First-principles data

According to r2SCAN meta-GGA, TaNb2Co6Cu3 [#71] has a density of states N(E) averaged over approximately EF ± 0.4 eV of 0.480 states/eV per atom, an isotropic shear modulus μ (Hill approximation) of 70.72 GPa, a polycrystalline Young's modulus (Hill) of 192.7 GPa, a highest Γ-point phonon frequency of the simulation cell of 266.9 cm⁻¹, an enthalpy of mixing ΔH_mix from the Fm-3m end members NbCo2Cu and TaCo2Cu of 0.192 meV atom⁻¹ and a Hill-averaged Poisson ratio of 0.362.